First-principles data

Compound	Space group	Method	Electronic permittivity by r2SCAN
TlPaO3	Pm-3m	r²SCAN	5.54
Ruddlesden-Popper Ba2ZrO4	I4/mmm	r²SCAN	4.15
V2Te2O9	Fdd2	r²SCAN	4.98
KIn5S8	C2/m	r²SCAN	6.11
Ag2HgSiSe4	I-42m	r²SCAN	9.16
RbZr2(AsO4)3	R-3c	r²SCAN	3.03
BeCdSn2P4	I-4	r²SCAN	10.30
CuCd2GaSe4	I-42m	r²SCAN	8.18